First-principles data

ordered PtS₀.₂Se₁.₂Te₀.₆ (P3m1), +1% (0001) biaxial strain, out-of-plane dimension fixed
functional: r²SCAN+D3(BJ)
mean distance to the nearest neighbour: 2.566 Å
shortest distance from Pt to its first shell of neighbours: 2.481 Å
longest distance from Pt to its first shell of neighbours: 2.664 Å

Ga₄Ta₂ScYAs₄ (C222), +2% strain along the [100] axis, no transverse cell relaxation
functional: PBEsol
mean distance to the nearest neighbour: 2.689 Å
shortest distance from Y to its first shell of neighbours: 2.772 Å
longest distance from Y to its first shell of neighbours: 3.442 Å

CaCs₂Cl₄ (I4/mmm), fixed Cs₂CrCl₄ cell
functional: PBEsol
mean distance to the nearest neighbour: 2.751 Å
mean distance from the Ca site to its 6 nearest neighbours: 2.564 Å

ordered CuIn₀.₅Ga₀.₅Se₂ (I4̄), +2% (001) biaxial strain, out-of-plane dimension fixed
functional: PBE
mean distance to the nearest neighbour: 2.505 Å
shortest distance from In to its first shell of neighbours: 2.670 Å
longest distance from In to its first shell of neighbours: 2.670 Å

lead sulfide, nanosheet, fixed SnS cell
functional: PBE
mean distance to the nearest neighbour: 2.700 Å
height between the outermost atoms: 2.860 Å
mean distance from the Pb site to its 3 nearest neighbours: 2.875 Å

ordered NiSi₀.₂₅Ge₀.₇₅ (Pmn2₁), +3% strain along the [001] axis, no transverse cell relaxation
functional: LDA
mean distance to the nearest neighbour: 2.301 Å
shortest distance from Ni to its first shell of neighbours: 2.253 Å
longest distance from Ni to its first shell of neighbours: 2.856 Å

SnSiGe2O8 (P2/m), +2.25% shear strain between [001] and [010]
functional: PBE
mean distance to the nearest neighbour: 1.878 Å
shortest distance from Sn to its first shell of neighbours: 2.005 Å
longest distance from Sn to its first shell of neighbours: 2.115 Å

HfZrO4 (P-4m2), +3% uniaxial strain along [110], other dimensions held
functional: PBEsol
mean distance to the nearest neighbour: 2.079 Å
shortest distance from Zr to its first shell of neighbours: 2.084 Å
longest distance from Zr to its first shell of neighbours: 2.084 Å

orthorhombic bismuth niobate, shear strain of +1.5% between the [100] and [010] directions
functional: PBEsol
mean distance to the nearest neighbour: 1.949 Å
shortest distance from Bi to its first shell of neighbours: 2.146 Å
longest distance from Bi to its first shell of neighbours: 2.318 Å

nickel oxide, nanosheet
functional: PBEsol
mean distance to the nearest neighbour: 1.887 Å
height between the outermost atoms: 0.039 Å
lattice constant a: 3.774 Å
mean distance from the Ni site to its 4 nearest neighbours: 1.887 Å

In₃As₂Sb (P3m1), shear strain of +2.4% between the [11̄00] and [0001] directions
functional: PBEsol
mean distance to the nearest neighbour: 2.677 Å
shortest distance from As to its first shell of neighbours: 2.633 Å
longest distance from As to its first shell of neighbours: 2.680 Å

TlSe-type KInS2 (I4/mcm), on the lattice of TlInS2
functional: r2SCAN
mean distance to the nearest neighbour: 2.712 Å
mean distance from the K site to its 10 nearest neighbours: 3.382 Å

neodymium antimonide (I4/mmm), shear strain of +4.5% between the [100] and [001] directions
functional: PBEsol
mean distance to the nearest neighbour: 3.153 Å
shortest distance from Sb to its first shell of neighbours: 3.153 Å
longest distance from Sb to its first shell of neighbours: 3.159 Å

PbSrRu2O6 (P4mm), on the lattice of PbSrSn2O6
functional: PBE
mean distance to the nearest neighbour: 2.129 Å
mean distance from the Ru site to its 6 nearest neighbours: 2.070 Å

FeMnPdNi (Pmmm), on the lattice of FePtPdNi
functional: PBE
mean distance to the nearest neighbour: 2.658 Å
mean distance from the Mn site to its 12 nearest neighbours: 2.684 Å

W₂Zr₃Si₃ (P6₃/mcm), shear strain of +3.6% between the [112̄0] and [11̄00] directions
functional: PBEsol
mean distance to the nearest neighbour: 2.652 Å
shortest distance from Si to its first shell of neighbours: 2.650 Å
longest distance from Si to its first shell of neighbours: 3.075 Å

fluorite-type CoSi2 (Fm-3m), +1% uniaxial strain along [111], other dimensions held
functional: PBEsol
mean distance to the nearest neighbour: 2.306 Å
shortest distance from Co to its first shell of neighbours: 2.306 Å
longest distance from Co to its first shell of neighbours: 2.315 Å

Ni₆Y₃Si₂ (Im3̄m), +2.4% strain along the [111] axis, no transverse cell relaxation
functional: PBE
mean distance to the nearest neighbour: 2.528 Å
shortest distance from Si to its first shell of neighbours: 2.405 Å
longest distance from Si to its first shell of neighbours: 2.446 Å

zirconium trisulfide (P2₁/m), fixed ZrSe₃ cell
functional: r²SCAN+D3(BJ)
mean distance to the nearest neighbour: 2.340 Å
mean distance from the S site to its first shell of neighbours: 2.507 Å

iron(II) chromate, nanosheet, +3% in-plane uniaxial strain perpendicular to the shortest lattice vector, other dimensions fixed
functional: PBEsol
mean distance to the nearest neighbour: 1.883 Å
height between the outermost atoms: 1.865 Å
shortest distance from Fe to its first shell of neighbours: 1.877 Å
longest distance from Fe to its first shell of neighbours: 1.921 Å

HfSnSe4, sheet, -0.5% biaxial strain in its plane
functional: PBEsol
mean distance to the nearest neighbour: 2.671 Å
height between the outermost atoms: 3.196 Å
shortest distance from Hf to its first shell of neighbours: 2.659 Å
longest distance from Hf to its first shell of neighbours: 2.681 Å

W₃Nb₃C₅ (Cm), +2.4% strain along the [100] axis, no transverse cell relaxation
functional: PBE
mean distance to the nearest neighbour: 2.122 Å
shortest distance from W to its first shell of neighbours: 2.057 Å
longest distance from W to its first shell of neighbours: 2.253 Å

In₂AlBZrO₆ (R3m), fixed Ag₂AlBZrO₆ cell
functional: PBE
mean distance to the nearest neighbour: 1.806 Å
mean distance from the In site to its first shell of neighbours: 3.094 Å

PbGe₅ (P2₁), +2% (001) biaxial strain, out-of-plane dimension fixed
functional: PBEsol
mean distance to the nearest neighbour: 2.557 Å
shortest distance from Pb to its first shell of neighbours: 2.807 Å
longest distance from Pb to its first shell of neighbours: 2.869 Å